DFT results

We ran r2SCAN+rVV10 on the reaction Te (adatom) + Sb (top layer) → Te (top layer) + Sb (adatom) (incorporation of an adatom) on clean Sb-terminated Si(001)-(2×1) (cell cross-section 2.36 nm² parallel to the surface) (remark: not checked against measurements) and found that its energy change on incorporation (negative if favorable) is 0.72 eV.
We ran RPBE on rescaled rev-vdW-DF2 geometries on W_Al in IrAl(110) (top surface layer, Al/Ir-terminated) (remark: the same calculation in rev-vdW-DF2 missed its lab check on pure metals) and found that its ΔE_sub (W from W(s), Al to Al(s)) is 2.28 eV and its solute segregation energy (zero at the corresponding site 4.4 Å deep, negative where this site is more stable) is -0.87 eV.